Computed values

With RPBE//rev-vdW-DF2, we obtain for the splitting of CH<sub>3</sub>OH* into CH<sub>3</sub>* and OH* on the silicon-terminated (021) face of ZrSi<sub>2</sub> (c the shortest axis, b the longest) (remark: a lower path, on which other bonds change too, may exist) a reaction barrier measured from the adsorbed reactant of 1.39 eV and a transition-state energy relative to the gas-phase reactant of 1.21 eV. Calculations on an O atom (bonded to 1 In and 3 Zn; 3.66 Å from the defect) at interstitial H (charge +1; as a hydroxyl; nearest metals Zn at 2.4 Å, Zn at 2.4 Å, Zn at 2.5 Å, Zn at 2.7 Å and In at 2.7 Å) in amorphous In-Ga-Zn oxide (In:Ga:Zn = 1:1:4) with r2SCAN meta-GGA (remark: not checked against measurements; a learned potential made the glass; without the cell's charged background, about 0.2 eV higher per unit of positive charge; with the core hole its sign may differ) yield an initial-state chemical shift of the O 1s binding energy from its mean in the defect-free film of 0.28 eV and a ΔE<sub>B</sub>(O 1s, initial state) with respect to the same site in the defect-free cell of 0.05 eV. Calculations on the point defect Hf<sub>Al</sub> in w-AlN (net magnetization 0 μB (q = +1), 1 μB (q = 0)) with HSE06 hybrid DFT (remark: the carrier changes its orbital on the way; from an extrapolated curve; such barriers missed their lab check, and real ones can be far lower) yield a classical barrier for electron capture at charge state +1 (configuration-coordinate diagram) of 0.01 eV. With B3LYP-D4/C-PCM, we obtain for Ti–N bond cleavage in TiF<sub>3</sub>-NHTi(OH)<sub>3</sub> (a cluster model of an oxidized titanium nitride surface) by HCl in aqueous solution (reactants plus 3 explicit H2O, preformed etchant complex conc. 1 M, incoming group attaches to the metal first) (remark: this method missed its lab check; the metal has fewer neighbors than in many solids, so may react far more easily than its film; the metal may hold too few waters; ωB97M-V's barriers on metals are below measured ones; forms with a further bridge, which can be much lower, were left out) a ΔG at 25 °C from the lower to the upper of the two points defining the ωB97M-V barrier of 34.7 kJ mol⁻¹. With RPBE, we obtain for Ti diffusion along the (21-31) twin boundary in hcp Ru (remark: the same calculation in r2SCAN missed its lab check) a relative energy of substitutional Ti, referenced to the most stable Ti state there of 0.00 eV, an energy of the Ti_Ru–V_Ru pair relative to the most stable Ti state there of 0.89 eV and a ΔE of the Ti interstitial or interstitialcy vs. the most stable Ti configuration there of 1.34 eV. With r²SCAN+rVV10, we obtain for a gain peak (mostly the antisymmetric deformation of CH3 bonded to N; the higher in wavenumber of 2 such) in the infrared difference spectrum (after less before, reacting groups only, field normal to the surface, 20 cm-1 line width) of the step SiMe3(NMe2) → SiMe3* + NMe2* on bare α-quartz SiO2(0001), closed by siloxane bridges (1.4 nm² cell) (remark: such values missed their lab check in r2SCAN+rVV10; the product may have lower forms) a harmonic normal-mode frequency of 1518 cm-1. Calculations on the Ca<sub>Ga</sub>-Cl<sub>O</sub> complex in β-Ga<sub>2</sub>O<sub>3</sub> (charge +2, spin 1, on the Ga site with 4 O at a mean 1.84 Å and the O site with 3 Ga at a mean 1.91 Å, about C1 symmetry, nucleus: Ga with 6 O at 1.90 to 2.20 Å, 2.0 Å from the atom with the most spin) with HSE06 hybrid DFT (remark: the isotropic part lacks core polarization) yield a ⁶⁹Ga A-tensor eigenvalue of least magnitude of -25.1 MHz, a middle principal value of A(⁶⁹Ga) by magnitude of -25.2 MHz and a principal value of A(⁶⁹Ga) with the greatest magnitude of -26.2 MHz. Calculations on the Al<sub>Si</sub>-Cr<sub>i</sub> complex in diamond cubic Si (q = +1, point group Cs, approximately C_3v) with RPBE at r²SCAN's lattice yield a minimum Al-Si bond distance at the defect in the 64-site cell with one k-point of 2.354 Å.